Calculated properties

With HSE06, we obtain for Cu3(TeO3)2F2 (C2/m) a calculated bandgap in the monolayer limit of 3.45 eV.